DFT (r2SCAN) predicts that In2CuSbSe2 [I-4m2] (on the lattice of CuIn2AsSe2) has a shear modulus (Hill average) of 20.20 GPa, a Young's modulus (Hill average) of 55.67 GPa, an elastic constant C11 of 115.2 GPa, an elastic constant C12 of 48.28 GPa, an elastic constant C13 of 66.94 GPa and an elastic constant C33 of 88.72 GPa.
BEEF-vdW gives Al3InPAs3 [Pmm2] a shear modulus (Hill average) of 37.11 GPa, a Young's modulus (Hill average) of 93.50 GPa, a Poisson's ratio (Hill average) of 0.260, a Vickers hardness (empirical estimate) of 5.603 GPa and a longitudinal speed of sound in a polycrystal of 5.450 km/s.